Computed values

| compound | system | method | density of states within about 0.2 eV of the Fermi level [states/eV per atom] | mean Fermi velocity [10⁵ m/s] | spin polarisation near the Fermi level [%] | largest spin moment on one atom [μB] | energy relative to the unstrained cell [meV/atom] | mean in-plane stress, positive in tension [GPa] | measured |
|---|---|---|---|---|---|---|---|---|---|
| L12-ordered PtFe₃ | +2.4% (110) biaxial strain, out-of-plane dimension fixed | TM | 1.020 | 3.110 | -69.41 | 2.827 | 16.49 | 8.328 | unstrained PtFe3 (Cu3Au type, Pm-3m): ordered moment 2.7 μB (for Fe, 4.2 K, atomically ordered) |